ωB97X-D3(BJ) run on transition state of the gas-phase ligand exchange GaF3 + Si(CH3)3(N(CH3)2) → Ga(N(CH3)2)F2 + SiF(CH3)3, along the singlet reaction coordinate finished: magnitude of the imaginary frequency = 118 cm-1, total Hirshfeld charge on the first reactant's atoms = -0.15 e
harmonic transition-state theory on RPBE//rev-vdW-DF2 run on HCl* dissociation to Cl* + H* on Si-terminated NbSi2(10-12) at a preadsorbed O density of 13.7 nm⁻², slab cell with a surface area of 1.53 nm² (remark: the surface itself rearranges; the layer rearranges into a lower form than its reference; an adsorbed state may be short-lived; only a state on top of the layer, and a chemisorbed one may have been missed; the layer has a lower arrangement that the search missed; counts from the reactant's rearranged layer; the top may be too high, as its layer is in a higher form than the reactant's; may include a further rebuilding of the surface; a lower path, on which other bonds change too, may exist; no saddle, as the path falls straight to the products) finished: log10 of the forward rate constant in s⁻¹ (200 °C) = 10.1, log10 of the forward rate constant in s⁻¹ (300 °C) = 10.3, log10 of the forward rate constant in s⁻¹ (400 °C) = 10.4